Calculated properties

According to r2SCAN meta-GGA, Hf4N (Pm-3m) (NM calculation) has a volume per atom of 18.2 Å^3/atom. At the r2SCAN+rVV10 level, CsSc2Br6 (C2/m) shows a bulk elastic modulus of 17 GPa. According to r2SCAN meta-GGA, Sr15Sc32SnO64 (Fmm2) has a net magnetization of 0.00 μB/atom. According to r2SCAN meta-GGA, Li4Pd3Ga (R3m) has an E_form of -0.49 eV/atom.